Computed values

Within RPBE on rescaled rev-vdW-DF2 geometries, O in place of one Si atom 0.5 Å below the Si-terminated tetragonal MoSi2(112) surface (O relaxes off the site) (remark: the same calculation in rev-vdW-DF2 missed its lab check on pure metals) is found to have a substitution energy (O taken from gaseous H2O minus H2, Si returned to solid Si) of 0.63 eV and a segregation energy (from the like site 4.4 Å deep, negative if this site is favored) of -3.24 eV. Al in place of one Ti atom 4.5 Å below the Ti(0001) surface was studied in rev-vdW-DF2 (remark: this method missed its lab check on pure metals; magnetic, but relaxed without spin), where its substitution energy (Al taken from solid Al, Ti returned to solid Ti) equals -1.00 eV. Within RPBE on rescaled rev-vdW-DF2 geometries, a substitutional Ag impurity at a lattice site 3.0 Å beneath the (10-10) surface of Ru (remark: the same calculation in rev-vdW-DF2 missed its lab check on pure metals) is found to have a substitution energy (Ag taken from solid Ag, Ru returned to solid Ru) of 1.94 eV and a segregation energy (from the like site 4.6 Å deep, negative if this site is favored) of 0.16 eV. Within BEEF-vdW on rescaled rev-vdW-DF2 geometries, Mg in place of one Pt atom 2.3 Å below the Pt(111) surface (remark: the same calculation in rev-vdW-DF2 missed its lab check on pure metals) is found to have a substitution energy (Mg taken from solid Mg, Pt returned to solid Pt) of -2.68 eV and a segregation energy (from the like site 4.6 Å deep, negative if this site is favored) of -0.22 eV. Cu in place of one Rh atom in the top plane of the stepped Rh(211) surface was studied in BEEF-vdW on rescaled rev-vdW-DF2 geometries (remark: the same calculation in rev-vdW-DF2 missed its lab check on pure metals), where its substitution energy (Cu taken from solid Cu, Rh returned to solid Rh) equals -0.35 eV and its segregation energy (from the like site 4.5 Å deep, negative if this site is favored) equals -0.71 eV. W substituting for one Mo atom 4.0 Å beneath the stepped Mo(321) surface was studied in RPBE on rescaled rev-vdW-DF2 geometries (remark: the same calculation in rev-vdW-DF2 missed its lab check on pure metals), where its substitution energy (W taken from solid W, Mo returned to solid Mo) equals 0.01 eV. one chlorine atom incorporated on the nickel sublattice of NiSi at 5.0 Å below the Ni/Si-terminated (010) face (lattice parameters b < a < c) was studied in r2SCAN+rVV10 on rescaled rev-vdW-DF2 geometries (remark: the same calculation in rev-vdW-DF2 missed its lab check on pure metals), where its substitution energy (Cl taken from gaseous HCl minus ½ H2, Ni returned to ferromagnetic solid Ni) equals 5.60 eV. Within r2SCAN+rVV10 on rescaled rev-vdW-DF2 geometries, Ti in place of one Ta atom 1.2 Å below the Si-terminated TaSi2(10-12) surface (remark: the same calculation in rev-vdW-DF2 missed its lab check on pure metals) is found to have a substitution energy (Ti taken from solid Ti, Ta returned to solid Ta) of -0.36 eV and a segregation energy (from the like site 4.2 Å deep, negative if this site is favored) of -0.19 eV. Within RPBE on rescaled rev-vdW-DF2 geometries, one Sc atom filling a single Ru vacancy 4.3 Å beneath the Al-terminated (100) facet of RuAl (remark: the same calculation in rev-vdW-DF2 missed its lab check on pure metals) is found to have a substitution energy (Sc taken from solid Sc, Ru returned to solid Ru) of 0.30 eV. Ti replacing one Rh atom at a depth of 0.5 Å in Si-terminated RhSi(011) (MnP structure) (lattice parameters b < a < c) was studied in r2SCAN+rVV10 on rescaled rev-vdW-DF2 geometries (remark: the same calculation in rev-vdW-DF2 missed its lab check on pure metals), where its substitution energy (Ti taken from solid Ti, Rh returned to solid Rh) equals 1.01 eV and its segregation energy (from the like site 3.3 Å deep, negative if this site is favored) equals 0.13 eV. a single Ru-for-Si substitution in the top atomic layer of the Si-terminated (112) facet of tetragonal-phase WSi2 (Ru displaced from the lattice site after relaxation) was studied in rev-vdW-DF2 (remark: this method missed its lab check on pure metals), where its substitution energy (Ru taken from solid Ru, Si returned to solid Si) equals 1.28 eV and its segregation energy (from the like site 4.4 Å deep, negative if this site is favored) equals -1.11 eV. one Cu atom filling a single Ir vacancy 3.5 Å beneath the Si-terminated (011) facet of IrSi (lattice parameters b < a < c) was studied in rev-vdW-DF2 (remark: this method missed its lab check on pure metals), where its substitution energy (Cu taken from solid Cu, Ir returned to solid Ir) equals 0.67 eV. As in place of one N atom 2.1 Å below the TiN(100) surface was studied in RPBE on rescaled rev-vdW-DF2 geometries (remark: the same calculation in rev-vdW-DF2 missed its lab check on pure metals), where its substitution energy (As taken from gaseous AsH3 minus 3/2 H2, N returned to gaseous NH3 minus 3/2 H2) equals 4.39 eV. Within BEEF-vdW on rescaled rev-vdW-DF2 geometries, substitutional P on one Si site 0.6 Å below the Si-terminated C54-TiSi2(111) surface (lattice constants ordered a < b < c) (remark: the same calculation in rev-vdW-DF2 missed its lab check on pure metals; the clean surface is partly reconstructed) is found to have a substitution energy (P taken from gaseous PH3 minus 3/2 H2, Si returned to solid Si) of -0.92 eV and a segregation energy (from the like site 4.4 Å deep, negative if this site is favored) of -0.49 eV. Within BEEF-vdW on rescaled rev-vdW-DF2 geometries, substitutional Br on one Al site 1.1 Å below the Al-terminated Al3Ti(110) surface (Br displaced from the lattice site after relaxation) (remark: the same calculation in rev-vdW-DF2 missed its lab check on pure metals) is found to have a substitution energy (Br taken from gaseous HBr minus ½ H2, Al returned to solid Al) of 0.73 eV and a segregation energy (from the like site 4.0 Å deep, negative if this site is favored) of -1.41 eV. Within r2SCAN+rVV10 on rescaled rev-vdW-DF2 geometries, one tantalum atom incorporated in delta-phase Ni2Si at the nickel lattice site 4.4 Å below the (100) surface terminated by nickel (lattice parameters b < a < c) (remark: the same calculation in rev-vdW-DF2 missed its lab check on pure metals; the clean slab may be magnetic; run without spin, though it may be magnetic) is found to have a substitution energy (Ta taken from solid Ta, Ni returned to ferromagnetic solid Ni) of 1.16 eV.